monoclinic K3NdHo2S6 [C2/m] / r2SCAN+rVV10 / hole effective mass along a: 0.64 m_0 / hole eff. mass (b direction): 0.65 m_0 / hole effective mass m_h* normal to the (001) plane: 3.6 m_0
monoclinic CsTiP2O7 [P2_1/c] / r2SCAN+U / hole eff. mass (b direction): 7.6 m_0
trigonal RbY(SeO4)2 [P-3] / r2SCAN meta-GGA / hole eff. mass (ab plane): 9.9 m_0 / hole effective mass along c: 16 m_0
rhombohedral CsSbO3 [R-3] / r2SCAN+rVV10 / hole eff. mass (ab plane): 6.7 m_0 / hole effective mass along c: 8.3 m_0
triclinic C12H24CdCl6N4O2 [P-1] / r2SCAN+rVV10 / m_h at 16° to [100]: 9.9 m_0 / hole effective mass m_h* at 23° to the [1−10] axis: 29 m_0 / hole mass 15° off the ab-plane normal: 42 m_0
monoclinic ordered Y2Te0.5Se2.5 [C2/m] / r2SCAN+rVV10 / hole effective mass m_h* at 26° to the [101] axis: 0.35 m_0 / hole eff. mass (b direction): 1.1 m_0 / hole effective mass m_h* at 15° to the [10−1] axis: 2.3 m_0
MgSb2Se4 [C2/m] / r2SCAN+rVV10 / hole effective mass m_h* at 9° to the [10−1] axis: 0.39 m_0 / hole eff. mass (b direction): 0.59 m_0 / hole mass 29° off the ab-plane normal: 0.93 m_0
rhombohedral KTaBr3Cl3 [R3m] / r2SCAN+rVV10 / hole eff. mass (ab plane): 1.3 m_0 / hole effective mass along c: 3.5 m_0
C13H11NO3S [P-1] / r2SCAN+rVV10 / hole effective mass m_h* at 17° from [010]: 3.9 m_0 / m_h at 25° to [100]: 5.0 m_0 / hole mass 21° off the ab-plane normal: 7.9 m_0
rhombohedral ordered Ga0.5Al0.5Sb [R3m] / r2SCAN+rVV10 / hole eff. mass (ab plane): 0.32 m_0 / hole effective mass along c: 0.33 m_0
trigonal CaMgCdCl6 [P-31c] / r2SCAN+rVV10 / hole eff. mass (ab plane): 12 m_0 / hole effective mass along c: 3.8 m_0
monoclinic Na3Cr(PO4)2 [C2/m] / r2SCAN+U / hole effective mass along a: 3.0 m_0 / hole eff. mass (b direction): 6.8 m_0
rhombohedral FrGdSe2 [R-3m] / r2SCAN+rVV10 / hole eff. mass (ab plane): 0.67 m_0 / hole effective mass along c: 4.7 m_0
triclinic C13H15FN2O3 [P-1] / r2SCAN+rVV10 / hole effective mass m_h* at 5° from [010]: 5.9 m_0 / m_h at 4° to [100]: 12 m_0
Ba2CaMoO6 [C2/m] / r2SCAN meta-GGA / hole effective mass along c: 3.0 m_0 / hole eff. mass (b direction): 3.1 m_0 / hole effective mass perpendicular to the bc plane: 3.5 m_0
BiCuIrO6 [Pc] / r2SCAN meta-GGA / m_h at 13° to the (100) plane normal: 1.8 m_0 / effective hole mass along a direction tilted 13° from the c axis: 7.7 m_0 / hole eff. mass (b direction): 10 m_0
Rb2Li5B7O14 [Ama2] / r2SCAN meta-GGA / hole eff. mass (b direction): 4.5 m_0 / hole effective mass along c: 9.2 m_0
monoclinic BaLaBS4 [P2_1/m] / r2SCAN meta-GGA / hole eff. mass (b direction): 0.34 m_0 / m_h at 6° to the (100) plane normal: 3.5 m_0 / effective hole mass along a direction tilted 6° from the c axis: 6.1 m_0
orthorhombic CsZnNpS3 [Cmcm] / r2SCAN+rVV10 / hole effective mass along a: 0.34 m_0
triclinic Ba2GaHP4O14 [P-1] / r2SCAN meta-GGA / m_h at 14° to the (100) plane normal: 2.9 m_0 / hole effective mass m_h* at 9° to the [1−11] axis: 5.3 m_0 / hole effective mass m_h* at 7° to the [011] axis: 18 m_0
TlFe(SO4)2 [R-3] / r2SCAN+U / hole eff. mass (ab plane): 6.0 m_0 / hole effective mass along c: 7.0 m_0
CaCo3(P2O7)2 [P21/c] / r2SCAN+U / hole eff. mass (b direction): 12 m_0 / effective hole mass along a direction tilted 15° from the c axis: 18 m_0 / m_h at 15° to the (100) plane normal: 42 m_0
monoclinic C12H12CuN2O6S [C2/c] / r2SCAN+rVV10 / hole effective mass along c: 7.0 m_0
weberite-type Ho3TaO7 / r2SCAN meta-GGA / hole effective mass along a: 1.2 m_0 / hole eff. mass (b direction): 2.7 m_0 / hole effective mass along c: 3.4 m_0
monoclinic NaLi2Np3Se6 [C2/m] / r2SCAN meta-GGA / hole eff. mass (b direction): 0.29 m_0 / hole effective mass m_h* at 22° to the [101] axis: 9.6 m_0 / hole effective mass m_h* at 19° to the [10−1] axis: 30 m_0
ZnS [P3m1] / r2SCAN meta-GGA / hole eff. mass (ab plane): 1.1 m_0 / hole effective mass along c: 2.5 m_0 [experiment: ZnS (phase not stated): hole mass 1.4 m_e (along c); ZnS (α, P63mc): hole mass 0.5 m_e (in the basal plane)]
trigonal Cu2MgS2 [P-3m1] / r2SCAN meta-GGA / hole eff. mass (ab plane): 1.6 m_0 / hole effective mass along c: 0.51 m_0
triclinic Tl2BiAuCl6 [P1] / r2SCAN+rVV10 / hole effective mass m_h* at 12° to the [01−1] axis: 0.59 m_0 / m_h at 10° to [100]: 1.0 m_0 / hole effective mass m_h* at 13° to the [111] axis: 4.5 m_0
monoclinic GdNiO2 [C2/m] / r2SCAN+U / hole eff. mass (b direction): 1.8 m_0 / m_h at 3° to [100]: 4.4 m_0 / hole mass 3° off the ab-plane normal: 18 m_0
tetragonal Li2CuTaSe4 [P-42m] / r2SCAN+rVV10 / hole eff. mass (ab plane): 2.0 m_0 / hole effective mass along c: 1.2 m_0
K4P4O12·2H2O [P-1] / r2SCAN meta-GGA / effective hole mass along a direction tilted 4° from the c axis: 26 m_0
tetragonal Sr4HgF10 [I4/m] / r2SCAN meta-GGA / hole eff. mass (ab plane): 14 m_0 / hole effective mass along c: 2.8 m_0